Calculated properties

At the DFT (r2SCAN) level, In6NSb2PAs2 (space group Cm, #8) shows a density of states within about 0.4 eV of the Fermi level of 0.117 states/eV per atom.

At the PBEsol+DMFT level, NiVO4 (space group P2/c, #13) shows a largest lasting moment of a d shell in the paramagnet of 0.862 μB, a largest instantaneous moment of a d shell of 1.401 μB and a mass enhancement of the quasiparticles of 2.901.

At the MS-B86bl level, TaFe3 (space group Pm-3m, #221) shows a volume of 12.2 Å³ per atom.

At the DD-RSH-CAM level, C10H7I2NO3S (space group P-1, #2) shows a calculated band gap of 4.86 eV.

At the MACE-MPA-0 (machine-learned potential) level, ScPd2Co (space group P4/mmm) (remark: without LO-TO splitting) shows a highest zone-center phonon of 228 cm⁻¹.

At the Tersoff (force field) level, GeSi5 (space group P-3m1, #164) (under uniaxial strain of +2% in the [0001] direction) (remark: without LO-TO splitting) shows a highest zone-center phonon of 522 cm⁻¹.

At the PBEsol+DMFT level, RuAl2 (space group Pnma, #62) shows a largest lasting moment of a d shell in the paramagnet of 0.088 μB, a largest instantaneous moment of a d shell of 1.390 μB and a mass enhancement of the quasiparticles of 1.106.

According to DFT (r2SCAN), TaTi2Si2C5 (space group P3m1, #156) has a density of states within about 0.2 eV of the Fermi level of 0.369 states/eV per atom, a shear modulus (Hill average) of 79.47 GPa, a Young's modulus (Hill average) of 209.4 GPa, an elastic constant C11 of 339.0 GPa, an elastic constant C12 of 120.6 GPa and an elastic constant C13 of 122.1 GPa.

At the PET-OMat-S (machine-learned potential) level, TaCo (space group R-3m, #166) (remark: doubtful: the cell is unstable against strain in DFT) shows a shear modulus (Hill average) of 22.12 GPa, a Young's modulus (Hill average) of 63.72 GPa, a Poisson's ratio (Hill average) of 0.440, a longitudinal speed of sound in a polycrystal of 3.916 km/s, a transverse speed of sound in a polycrystal of 1.279 km/s and an elastic Debye temperature of 176.8 K.

According to DFT (r2SCAN), TaNb2Mn3 (space group I4/mmm) has a volume of 14.2 Å³ per atom.

According to PET-OMat-S (machine-learned potential), Al2ZnN (space group Cmcm, #63) has a formation energy of -0.36 eV per atom.

According to DFT (r2SCAN), Sr3Cu2O5 (space group Immm, #71) has a density of states within about 0.2 eV of the Fermi level of 0.225 states/eV per atom.

At the PET-OMat-S+D3(BJ) (machine-learned potential) level, Mg3Hg3Se5Te (space group P3m1, #156) shows an elastic constant C44 of 11.48 GPa, a Poisson's ratio (Hill average) of 0.371, a longitudinal speed of sound in a polycrystal of 3.289 km/s, a transverse speed of sound in a polycrystal of 1.488 km/s and an elastic Debye temperature of 163.4 K.

At the hybrid DFT (HSE06) level, Fe4Ir2GaGe (space group P-4m2, #115) shows a magnetic moment of 1.62 μB per atom.

At the HSE06+D3 level, Hf2Sn2S7Se (space group P3m1, #156) shows a calculated band gap of 1.52 eV.

At the DFT-PBEsol level, Ag2InSbSe4 (space group Cmme, #67) shows a density of states within about 0.4 eV of the Fermi level of 0.276 states/eV per atom.

According to DFT (r2SCAN), Zr2VCr2N5 (space group R3m, #160) has a magnetic moment of 0.61 μB per atom.

According to hybrid DFT (HSE06), Pt2Si (space group I4/mmm) has a calculated band gap of 0.00 eV.

At the OFR2 level, LaFeCN (space group P4/nmm, #129) (at 10 gigapascals) shows a density of states within about 0.2 eV of the Fermi level of 0.379 states/eV per atom.

At the DFT (r2SCAN) level, BeSe (space group P63/mmc) (at 8 GPa) shows a volume of 13.8 Å³ per atom.

At the r2SCAN+D3(BJ) level, Nb2Se (space group P4/nmm) (+1% biaxial strain in the (001) plane) shows a lattice constant a of 3.416 Å, a lattice constant c of 9.773 Å, a density of 7.712 g/cm³, a mean distance to the nearest neighbour of 2.713 Å, a shortest distance from Nb to its first shell of neighbours of 2.670 Å and a longest distance from Nb to its first shell of neighbours of 3.416 Å.

At the HSE06+D3(BJ) level, HfSn2S4Se2 (space group P-3m1, #164) shows a calculated band gap of 1.56 eV.

At the PET-OMat-S (machine-learned potential) level, TiWB2 (space group Amm2, #38) shows a volume of 10.4 Å³ per atom.

At the PBEsol+SOC level, Hf3VNi4 (space group P4/mmm, #123) shows a density of states within about 0.2 eV of the Fermi level of 1.038 states/eV per atom, a largest spin moment on one atom of 1.113 μB and a largest orbital moment on one atom, in size of 0.016 μB.